Calculated properties

According to MACE-MPA-0 (machine-learned potential), BaIr2Sn5 (Immm) has a volume per atom of 25.2 Å³/atom. According to PET-MAD-S 1.6+D3(BJ) (machine-learned potential), rhombohedral Br6Na2Pd (R-3) (in the Na2PdCl6 lattice) has a bulk modulus B0 of 51 GPa. According to hybrid DFT (HSE06), orthorhombic NbPdSi (Pnma) ((001) biaxial strain, ε = +2%) has a volume per atom of 15.3 Å³/atom. At the PBEsol+DMFT level, orthorhombic MgO4Ti2 (Cmcm) ((001) biaxial strain, ε = +1.5%) shows a calculated Eg of 0.00 eV. At the DFT (PBEsol) level, rhombohedral Ni2O6TaY (R3) (in the ScNi2TaO6 lattice) shows an elastic tensor component C33 of 241.2 GPa, an elastic tensor component C44 of 73.05 GPa, a highest spin moment of any atom of 1.321 μB, a Voigt-Reuss-Hill Poisson ratio ν_VRH of 0.372, a polycrystalline longitudinal sound velocity of 6.046 km s⁻¹ and a transverse elastic wave velocity in the polycrystal of 2.726 km s⁻¹. At the rMS-RPBEl level, Ir7Cd (Fm-3m) shows a formation energy per atom of 0.18 eV per atom. According to PET-OMat-S (machine-learned potential), orthorhombic In3SiY3 (Imm2) has a formation energy per atom of -0.47 eV per atom. According to PET-OMat-S+D3(BJ) (machine-learned potential), Ca2LaInS4 (Imma) (Imma order with 62% unlike pairs) has a formation energy per atom of -1.85 eV per atom. At the DFT (r2SCAN) level, Pb2ZnS2Se (Cmc21) shows a largest Pb–ligand distance in the first coordination shell of 3.525 Å. According to vdW-DF2, cubic C2N4Si (Pn-3m) (ε_biax = +3% in the (001) plane, all other strains zero) (remark: doubtful) has a hole effective mass mh* harmonically averaged over directions of 0.970 m_0. At the r2SCAN-L level, orthorhombic AuRh3 (Cmmm) shows a formation energy per atom of 0.18 eV per atom. At the PBEsol+DMFT level, ZrCrGe (I4/mmm) (remark: not the ground state) shows a largest long-lived d-shell local moment in the paramagnetic state of 0.701 μB, a maximum equal-time d-shell moment of 2.118 μB and a quasiparticle mass enhancement of 1.556. According to DFT (PBEsol), monoclinic Ni2Se3 (P21/m) has a formation energy per atom of -0.31 eV per atom. At the DFT (r2SCAN) level, MgSiAsP (C2) (C2 order) shows a hole effective mass mh* harmonically averaged over directions of 0.330 m_0 and a total-energy difference E − E(ordered I212121) of 0.499 meV per atom. According to DFT (PBEsol), cubic BaPt4Sm (F-43m) has a volume per atom of 19.6 Å³/atom. According to PET-MAD-S 1.6 (machine-learned potential), triclinic Au2Ta3V (P1) (remark: without LO-TO splitting) has a top zone-centre optical mode of 251 cm⁻¹. At the DFT (r2SCAN) level, Mg4SiGe3P2As6 (P1) (+0.75% uniaxial strain along [001]) (remark: doubtful) shows an electron effective mass m* of 0.67 m_0. According to MACE-MPA-0 (machine-learned potential), AgCu2AlTe4 (I-42m) (remark: without LO-TO splitting) has a top zone-centre optical mode of 281 cm⁻¹. According to hybrid DFT (HSE06), orthorhombic AlAs3Ga2 (Cmc21) ([100] axis strained by -1.5%, remaining dimensions unchanged) has a mean nearest-neighbor separation of 2.438 Å, a smallest first-neighbour distance of arsenic of 2.435 Å and a largest As–ligand distance in the first coordination shell of 2.460 Å. At the BLYP level, cubic CInLu3 (Pm-3m) ((110) biaxial strain, ε = +1.6%) shows a volume per atom of 23.1 Å³/atom. According to rVV10, monoclinic C20H28Cl2O4 (P21/c) has a calculated Eg of 3.80 eV. According to DFT (LDA), orthorhombic Co3IrNi2Ru2 (Pmmm) ((001) biaxial strain, ε = +1.5%) has a calculated Eg of 0.00 eV. According to DFT (r2SCAN), orthorhombic InNb2PdV2 (Cmm2) (uniaxially strained by -1.6% along [010]) has a calculated Eg of 0.00 eV. At the DFT (PBEsol) level, Ag2AlGaS4 (I-42m) shows an elastic Debye temperature θD of 272.7 K.